First-principles data

PBE+D3(BJ) run on In2Ga2SSe3 [P3m1], point defect Zn_Ga (site 2 of 2), 1 in every 8 substituted (remark: doubtful: the moment doesn't fit the electron count, so bands are partly filled on this k-mesh) finished: M_tot per cell = 0.555 Bohr magnetons, maximum spin magnetic moment on a single atom = 0.031 Bohr magnetons
vdW-DF2 run on NiPS3 [C2/m], neutral point defect S_Ni, 30-site supercell finished: M_tot per cell = 2 Bohr magnetons, maximum spin magnetic moment on a single atom = 1.190 Bohr magnetons
LAK run on Lu2TaNbO8 [P2], neutral point defect Cu_i, 24-site supercell finished: M_tot per cell = 1 Bohr magnetons, maximum spin magnetic moment on a single atom = 0.725 Bohr magnetons
DFT-LDA run on Cd3S2Se [P3m1], point defect Ga_Cd (site 5 of 6), 1 in every 18 substituted (remark: doubtful: the moment doesn't fit the electron count, so bands are partly filled on this k-mesh) finished: M_tot per cell = 0.556 Bohr magnetons, maximum spin magnetic moment on a single atom = 0.099 Bohr magnetons
DFT (PBE) run on ZrO2 [Ccce], point defect F_O, 6.25% F doping, +1.5% biaxial strain in the (110) plane (remark: doubtful: the moment doesn't fit the electron count, so bands are partly filled on this k-mesh) finished: M_tot per cell = 0.643 Bohr magnetons, maximum spin magnetic moment on a single atom = 0.064 Bohr magnetons
DFT (PBEsol) run on ScGaAl2N4 [Pm], point defect O_N (next to 3 Al and 1 Sc), +3% in-plane biaxial strain, (010)-oriented (hexagonal parent {11-20}), doping level 1 in 16 (remark: doubtful) finished: M_tot per cell = 0.346 Bohr magnetons, maximum spin magnetic moment on a single atom = 0.029 Bohr magnetons
PW91 run on β-Si3N4 [P63/m], neutral point defect V_N (site 1 of 2), 28-site supercell (remark: doubtful) finished: M_tot per cell = 1 Bohr magnetons
r2SCAN meta-GGA run on argutite (GeO2), neutral point defect V_Ge, 24-site supercell finished: M_tot per cell = 4 Bohr magnetons, maximum spin magnetic moment on a single atom = 0.498 Bohr magnetons
DFT (PBE) run on BCT-ZnO, neutral point defect V_Zn, 32-site supercell finished: M_tot per cell = 1.926 Bohr magnetons, maximum spin magnetic moment on a single atom = 0.244 Bohr magnetons
DFT (PBE) run on CuCo4AlSe8 [F-43m], point defect As_Se (next to 3 Co and 1 Cu), with 6.25% arsenic (remark: doubtful: the moment doesn't fit the electron count, so bands are partly filled on this k-mesh) finished: M_tot per cell = 0.758 Bohr magnetons, maximum spin magnetic moment on a single atom = 0.113 Bohr magnetons
DFT (PBEsol) run on ordered Mg0.5Zn0.5O [P3m1], point defect Cu_Mg (site 1 of 3), 1 in every 9 substituted finished: M_tot per cell = 0.999 Bohr magnetons, maximum spin magnetic moment on a single atom = 0.592 Bohr magnetons
DFT-LDA run on W3MoSe8 [P-6m2], I substituting for Se (site 1 of 4), 1 in 24 (remark: doubtful) finished: M_tot per cell = 0.221 Bohr magnetons, maximum spin magnetic moment on a single atom = 0.047 Bohr magnetons
r2SCAN meta-GGA run on ordered CdSe0.5Te0.5 [R3m], point defect Bi_Cd (next to 1 Se and 3 Te), 1 in every 14 substituted (remark: doubtful: the moment doesn't fit the electron count, so bands are partly filled on this k-mesh) finished: M_tot per cell = 0.575 Bohr magnetons, maximum spin magnetic moment on a single atom = 0.189 Bohr magnetons
DFT (PBEsol) run on GeSi13 [R3m], neutral Si vacancy (site 3 of 13), 42-atom cell (remark: doubtful) finished: M_tot per cell = 0.113 Bohr magnetons, maximum spin magnetic moment on a single atom = 0.013 Bohr magnetons
PBE+D3(BJ) run on Hf2ZrS5Se [P3m1], point defect As_S (site 4 of 5), 1 in every 20 substituted (remark: doubtful) finished: M_tot per cell = 0.077 Bohr magnetons, maximum spin magnetic moment on a single atom = 0.012 Bohr magnetons
rev-vdW-DF2 run on WMoS2Se2 [P-6m2], neutral Mo vacancy, 24-atom cell (remark: doubtful: the moment doesn't fit the electron count, so bands are partly filled on this k-mesh) finished: M_tot per cell = 1.811 Bohr magnetons, maximum spin magnetic moment on a single atom = 0.264 Bohr magnetons